{"formula": "ordered Sn0.5Ge0.5Se0.75Te0.25", "sg": "Pm", "case": "+3% uniaxial strain along [010]", "xc": "r2SCAN+rVV10", "lowest zone-center optical phonon frequency (negative if imaginary) [1/cm]": 28.67}